First-principles data

amorphous In2O3, O atom (bonded to 3 In; 2.69 Å from the defect) at an O vacancy with one H 2.6 Å away (charge -1; as H on metal; the missing O was bonded to 4 In; the metals nearest to the vacant site are In at 1.8 Å, In at 2.1 Å, In at 2.3 Å, In at 3.0 Å and In at 3.9 Å) by HSE06 on r2SCAN geometries (remark: such values missed their lab check; a learned potential made the glass; it may ionize in a larger cell; metals trap two of the electrons, and in HSE06 such forms are almost never as stable as charge +1) → nuclear quadrupole coupling constant C_Q of ¹⁷O 3.88 MHz